Simulation summary

rev-vdW-DF2 run on a bilayer of WSiGeN4 (N-Si-N-W-N-Ge-N from the bottom) on WSi2N4 in AbBcBbA AbBcBbA stacking, sites lettered from the bottom, anions in capitals, strained to a common lattice (remark: not checked against measurements) finished: E − E(AbBcBbA BcCaCcB) = 60.41 meV per unit cell, interlayer separation measured between the facing planes of atoms = 3.497 Å, potential step ΔV (upper minus lower vacuum) = -545.0 mV